bare AlN(10-10), reaction TiCl4 → TiCl3* + Cl* (dissociative adsorption), 0.93 nm² cell
functional: RPBE//r2SCAN+rVV10
remark: not checked against measurements; other bonds change too; that state lies past the path's highest saddle
E_ads of the unreacted molecule (negative = bound): -2.30 eV

α-cristobalite SiO₂(101) with single silanols (one OH per surface Si) at 4.9 per nm², reaction O-AlEt2* + O3 → O-AlEt(OOOEt)* (oxidant's insertion; following O-H* + AlEt3 → O-AlEt2* + C2H6; the grafted Al is bonded to one O and one OH of the surface), 1.63 nm² cell
functional: HSE06-D3(BJ)//r2SCAN+rVV10
remark: not checked against measurements; an electron probably moves on adsorption; the surface has already gained unpaired spins
E_ads of the unreacted molecule (negative = bound): -1.24 eV